- clean TiN(100) slab, surface N atom (bonded to 5 Ti, and to Mo of the adsorbate; level with the adsorbate-free surface's top heavy atom) beside intact adsorbed MoOCl4, coverage 0.86 × 10¹⁴ cm⁻²: r2SCAN on r2SCAN+rVV10 geometries (remark: partly dissociated, with a bond stretched by over 18%; may be in another magnetic state) ground-state QTAIM charge of N -1.78 e
- V_O–N complex near the a-SiO2/a-InGaZnO4 interface, in the amorphous InGaZnO4, 6.3 Å away from interface 2: TASK (remark: one site in one model; shallow levels aren't counted; includes a wider rearrangement of the stack; a more oxidized form may be more stable; its depth differs with its charge) stable charge state at the VBM of amorphous InGaZnO4 5 e, defect charge state with the Fermi level at the conduction band edge of amorphous InGaZnO4 -1 e
- diffusion of the interstitial O along the coincidence interface of NiAl(110) with two sheets of graphene, lattice-matched at 9:20 surface cells with a 30° twist, mismatch strain of 0.8% and -1.2% taken up by graphene: RPBE+D4 (remark: the same calculation in r2SCAN missed its lab check; an idealized interface) point-defect segregation energy from bulk NiAl (negative if exothermic) -2.65 eV
- N solute at the bcc W Σ13 (510)[001] STGB, interstitial, 1.3 solute atoms/nm²: PBEsol + Landauer transport (remark: the same calculation in r2SCAN missed its lab check on pure metals' clean boundaries; may not be converged) change in specific resistance relative to the clean grain boundary 0.14 fΩ m², RA 0.895 fΩ m², average reflection probability R 46.2 %, area-normalized Landauer conductance 0.5169 ×10¹⁵ S/m²
- θ-Al2O3 (C2/m), Ga on Al's site next to interstitial H, charge -1, C1 symmetry, local vibrational mode: the 3rd highest of 3, a bend or wag of H across its bonds to Al and Al: RPBE at r2SCAN's lattice harmonic vibrational wavenumber 1195 1/cm
- Ge(111), with one H on each top Ge atom, etch step (*Ge)3GeBr + H2O(g) → (*Ge)2GeBr(OH) + *GeH (H2O breaking the Ge-Ge back bond), 1.25 nm² cell: rev-vdW-DF2//r2SCAN+rVV10 (remark: not checked against measurements) adsorption energy before reaction (negative if bound) -0.20 eV, E(product) − E(separated reactants) 0.90 eV
- Al3Sc (Pm-3m, cubic), L1_2 ordered cubic structure, compression along [111] under uniaxial stress (other components relaxed): r2SCAN lateral strain in the [1-10] direction at 12% axial compression 3.2 %
- 4H-SiC (P6_3mc, hexagonal), arsenic–gallium complex (As_{Si}–Ga_{Si}), 4H polytype, charge 0, on the Si site with 4 C at 1.88 to 1.89 Å and the Si site with 4 C at 1.89 to 1.90 Å, atom: C with 2 Si at 1.86 Å, 1 As at 1.89 Å and 1 Ga at 2.01 Å, 1.9 Å from the defect: r2SCAN C Bader charge q (ground state) -2.06 e, shift in the QTAIM atomic charge of C from its value in the defect-free crystal 0.71 e
- fluorinated monoclinic HfO2(-111), with 18.3 F per nm², surface F atom (bonded to 2 Hf; 1.4 Å below the adsorbate-free surface's top heavy atom) beside intact adsorbed Sn(NMe2)4, coverage 0.76 per nm²: r2SCAN on r2SCAN+rVV10 geometries (remark: the surface is metastable, as it has a lower form; a bond of the surface opens) ground-state QTAIM charge of F -0.72 e, Bader charge on F in the core-hole state, including the charge of the hole 0.01 e
- rhombohedral BaTiO3 (R3m), Au on Ti's site: r2SCAN Bader charge of the Au atom in charge state +1 1.67 e, Bader charge of the Au atom in charge state 0 1.44 e, Bader charge of the Au atom in charge state -2 0.95 e, Bader charge of the Au atom in charge state -3 0.60 e
- TaC (Fm-3m), Y migration by the vacancy mechanism, on Ta's site, paired with a vacancy of Ta: RPBE on r2SCAN geometries (remark: not checked against measurements; activation energies built on it missed their lab check) migration barrier in all three dimensions 5.18 eV, highest saddle-point energy for solute jumps, relative to the most stable solute–vacancy pair 4.61 eV
- gas-phase dissociation CrO2(NMe2)2 → CrO2(NMe2) + NMe2: PBE0-D3(BJ)//ωB97X-D3(BJ) (remark: not checked against measurements; the double hybrid and the other functionals disagree) bond dissociation energy at 0 K 2.23 eV
- Si(110) slab with H atoms on the remaining surface sites, band of the bend of SiH bonded to three Si (the higher in wavenumber of 2 such; 2 modes per cell) at the reacting site after the step Ge2H6(g) → GeH3* + GeH3* (at two bonded surface atoms (bare Ge and bare Ge)), simulation cell of 1.3 nm²: PBEsol (remark: not checked against measurements; the product may have lower forms) infrared intensity I_⊥ (per cell, field perpendicular to the surface plane) 0.0 km/mol
- bare Ru(0001), ordered monolayer of the alkyne C12H5F17 (R-C≡CH → RCC* + ½ H2, R = 1H,1H,2H,2H-perfluorodecyl), 2.65 molecules per nm², 1 per cell: rev-vdW-DF2 (remark: this kind of calculation missed its lab check; such tilts were far too large) chain tilt angle from the surface normal 49 °
- GaAs, interstitial tungsten, charge +2, spin 1, about C3v symmetry, nucleus: Ga with 4 As at 2.44 to 2.50 Å, 4.69 Å from the atom with the most spin, mean of 3 alike: r2SCAN on HSE06 geometries (remark: the isotropic part lacks core polarization; in a test radical the isotropic part was over 25% off the all-electron value) gallium-69 contact hyperfine constant -7.74 MHz, ⁶⁹Ga anisotropic hyperfine parameter b (A∥ = a + 2b) -0.47 MHz
- the gas-phase dissociation NbCl5(PMe3)⁻ → NbCl5⁻ + PMe3: ωB97M-V//ωB97X-D3(BJ) (remark: not checked against measurements; far from the other functionals) dissociation energy at 0 K 0.95 eV
- the reaction MoH2Cp2* → MoHCp2* + H* on Si-terminated tetragonal MoSi2(112) precovered with 4.8 I per nm², 1.65 nm² cell: rev-vdW-DF2 (remark: this method missed its lab check on clean surfaces' barriers; the surface itself rearranges; the layer rearranges into a higher form than its reference, and a lower one may exist; the clean surface was searched harder than the layer) transition-state energy relative to that on the clean surface, both referenced to the gas phase 0.69 eV
- AuAl2 (Fm-3m), La migration by the vacancy mechanism, on Al's site, paired with a vacancy of Al: r2SCAN Q_Bader(La), lowest-energy state 1.58 e, magnetic moment of the lanthanum atom in the minimum-energy configuration 0 μB, relaxation volume in the lowest-energy state 13.0 Å^3, closest La-Au contact in the lowest-energy structure 2.78 Å, closest La-Al contact in the lowest-energy structure 3.44 Å
- product complex of the gas-phase protolysis MoF6 + CH3C(O)OH → Mo(CH3C(O)O)F5 + HF, singlet spin state: ωB97X-D3(BJ) relative entropy at 298 K and 1 bar (vs. separated reactants) -152.5 J/(mol K), total Hirshfeld charge of the reactant 1 fragment -0.09 e
- cubic Y2O3 (Ia-3, cubic), fluorine–silicon complex (F_{O}–Si_{Y}), charge -1, C1 symmetry, local vibrational mode: the highest of 2, mainly a stretch of O-Si: r2SCAN (remark: its lab check passed, but had no case like this) harmonic vibrational wavenumber 753 1/cm, ω_harm (defect ²⁸Si → ³⁰Si) 746 1/cm, harmonic vibrational frequency with ¹⁸O substituted for ¹⁶O at an O site 1.71 Å from the defect Si atom 729 1/cm
- amorphous In-Ga-Zn-O (In:Ga:Zn = 10:1:1), O atom (bonded to 4 In; 3.53 Å from the defect) at interstitial H (charge +1; as a hydroxyl; nearest metals In at 2.5 Å, In at 2.6 Å, In at 2.6 Å, In at 2.7 Å and In at 3.2 Å): r2SCAN (remark: not checked against measurements; a learned potential made the glass; without the cell's charged background, about 0.2 eV higher per unit of positive charge; with the core hole its sign may differ) initial-state chemical shift of the O 1s binding energy from its mean in the defect-free film 0.66 eV, initial-state contribution to the O 1s binding energy shift, referenced to the same atom with no defect present 0.02 eV
- Al-site Zn near the a-Al2O3/a-In3GaZn2O8 interface, within a-Al2O3, 1.2 Å beyond interface 2, first shell of 4 O: HSE06 (remark: one site in one model; a metastable level; involves a charge at which the stack's own anions bond to each other; this method missed its lab check; includes rebonding) 1D configuration coordinate offset ΔQ, charge states +1/0 7.0 amu^½ Å
- the reaction RuCl2(CO)3* → RuCl2(CO)2* + CO* on Ru/Si-terminated CsCl-type RuSi(110) precovered with 5.1 Cl per nm², 0.97 nm² cell: optB88-vdW//rev-vdW-DF2 (remark: the same calculation in rev-vdW-DF2 missed its lab check on clean surfaces' barriers; the saddle has no imaginary mode on a rigid slab; the layer rearranges into a higher form than its reference, and a lower one may exist) saddle-point energy with respect to the gaseous reactant -1.55 eV, transition-state energy relative to that on the clean surface, both referenced to the gas phase 1.10 eV
- aqueous conversion of [Ge(C4H3O5)(OH)3]²⁻ (trigonal bipyramidal, singlet, ligand bound by 1 alcohol O and 1 carboxyl O) to [Ge(C4H3O5)(OH)3(H2O)]²⁻ (octahedral, singlet, ligand bound by 1 alcohol O and 1 carboxyl O), balanced by liquid water; ligand, in any protonation state: L-malate: PBE0-D3(BJ)/SMD//B3LYP-D4 with no outer waters (remark: not checked against measurements) standard free energy change ΔG° at 25 °C 26.4 kJ/mol